Task: estimate the r2SCAN meta-GGA result for monoclinic Y3RuAg in C2/m.
Answer: elastic constant (C46) 1.0 GPa

Q: What does r2SCAN meta-GGA give for orthorhombic LaNiCuAl5 in Imm2?
A: The reflectance (450 nm) is 59 %, the reflectance (550 nm) is 62 %, the reflectance (633 nm) is 60 % and the reflectance (650 nm) is 60 %.

Task: estimate the r2SCAN meta-GGA result for rhombohedral ScV2Fe9 in R-3m.
Answer: electrons per atom (filled shells, Sc 3d) 1.9, band centre from the Fermi level (filled shells, Sc 3d) -2.12 eV, electrons per atom (filled shells, V 3d) 3.8, band centre from the Fermi level (filled shells, V 3d) -1.96 eV, electrons per atom (filled shells, Fe 3d) 6.8 and band centre from the Fermi level (filled shells, Fe 3d) -2.56 eV

Q: What does r2SCAN meta-GGA give for monoclinic La2Ti2O7 in C2/m?
A: The mean Bader basin volume (La) is 20.1 Å³, the mean Bader basin volume (Ti) is 8.3 Å³ and the mean Bader basin volume (O) is 17.8 Å³.

Task: estimate the r2SCAN meta-GGA result for orthorhombic ordered Sn0.5Ge0.5S in Pmm2.
Answer: field gradient Vzz (Sn) 5.52 ×10²¹ V/m², field gradient's asymmetry (Sn) 0.50, field gradient Vzz (Ge) 4.16 ×10²¹ V/m², field gradient's asymmetry (Ge) 0.84, quadrupole coupling size (Ge) 19.7 MHz and highest NQR line (Ge) 3.09 MHz

Task: estimate the r2SCAN+U result for monoclinic Sc2CrF8 in C2/m.
Answer: mean Bader basin volume (Sc) 8.1 Å³, mean Bader basin volume (Cr) 10.9 Å³ and mean Bader basin volume (F) 14.1 Å³

Q: What does r2SCAN meta-GGA give for tetragonal V2Mo3Ru in I4_1/amd (remark: metallic, and in good metals electrons carry most of the heat)?
A: The bulk over shear modulus is 2.26, the longitudinal sound speed is 6.62 km/s, the transverse sound speed is 3.49 km/s, the mean sound speed is 3.91 km/s, the Debye temperature is 477 K and the minimum lattice thermal conductivity is 1.3 W/(m K).

Task: estimate the r2SCAN meta-GGA result for rhombohedral CeCdPN in R-3m.
Answer: energy of formation -1.1 eV/atom

Q: What does HSE06 hybrid DFT give for triclinic C9H4OF4 in P1?
A: The calculated least direct gap is 4.38 eV and the calculated band gap with spin-orbit coupling is 4.38 eV.

Task: estimate the r2SCAN meta-GGA result for orthorhombic Sc3Au4Zn2 in Amm2.
Answer: calculated band gap with spin-orbit coupling 0.00 eV

Task: estimate the r2SCAN meta-GGA result for orthorhombic VSi2 in Fddd.
Answer: interband ε2 (0.5 eV) 13, interband ε2 (0.75 eV) 7.6, interband ε2 (1 eV) 11, interband ε2 (1.25 eV) 18, interband ε2 (1.5 eV) 26 and interband ε2 (2 eV) 24

Q: What does r2SCAN+rVV10 give for orthorhombic LaFeC in Fmmm?
A: The plasma frequency is 1.89 eV, the rms Fermi velocity is 2.63 ×10⁵ m/s, the resistivity times mean free path is 40.5 ×10⁻¹⁶ Ω m², the lowest plasma frequency is 1.29 eV, the highest plasma frequency is 2.38 eV and the resistivity times mean free path along best axis is 25.9 ×10⁻¹⁶ Ω m².